A substitutional palladium impurity at the nickel site (site 1 of 3) in Ni3 Pt1 (R-3m) (doped with 4.17% palladium) was studied in GGA-PBEsol, where its density of states within about 0.4 eV of the Fermi energy equals 1.448 states/eV per atom, its spin polarization near the Fermi level equals -64.14 %, its net spin magnetization integrated over the cell equals 18.25 Bohr magnetons and its largest on-site spin moment equals 0.776 Bohr magnetons.
Within r²SCAN, As1 Cu1 Si1 Zr1 (P4/nmm) is found to have a density of states within about 0.4 eV of the Fermi energy of 0.183 states/eV per atom.
Within GGA-PBEsol, a substitutional platinum impurity at the copper site in Cu2 In1 La1 (Fm-3m) (1-in-16 replacement) is found to have a density of states within about 0.4 eV of the Fermi energy of 0.463 states/eV per atom.
Within GGA-PBEsol, a substitutional indium impurity at the magnesium site in As2 Mg1 Sn1 (R3m) (doped with 25% indium) is found to have a density of states within about 0.4 eV of the Fermi energy of 0.168 states/eV per atom.
cubic Nb₃Sn was studied in r²SCAN, where its density of states within about 0.4 eV of the Fermi energy equals 1.123 states/eV per atom.
Ge1 Pt4 Si3 (Pm) was studied in GGA-PBE, where its density of states within about 0.4 eV of the Fermi energy equals 0.246 states/eV per atom.
A neutral B interstitial in fluorite-type CoSi2 (Fm-3m) (48-atom cell) was studied in RPBE, where its density of states within about 0.4 eV of the Fermi energy equals 0.279 states/eV per atom.
A sheet of HfSnSeSTe2 was studied in GGA-PBEsol, where its density of states within about 0.4 eV of the Fermi energy equals 0.249 states/eV per atom and its alloy formation energy referenced to the corresponding HfSnSe₂Te₂ and HfSnS₂Te₂ sheets equals 1.353 meV per atom.
Within r²SCAN, neutral antisite indium on the tellurium sublattice in InTe-II (simulation box of 32 atoms) is found to have a density of states within about 0.4 eV of the Fermi energy of 0.394 states/eV per atom.
Cd substituting for Au in YAu4Ag (F-43m) (1 in 16) was studied in GGA-PBEsol, where its density of states within about 0.4 eV of the Fermi energy equals 0.469 states/eV per atom.
Within LDA, Nb1 O8 Ti2 W1 (Pm) (remark: doubtful: the cell isn't fully relaxed) is found to have a density of states within about 0.4 eV of the Fermi energy of 0.420 states/eV per atom.
Bi2 Co1 Hf6 (P-62m) was studied in MS2, where its density of states within about 0.4 eV of the Fermi energy equals 0.714 states/eV per atom.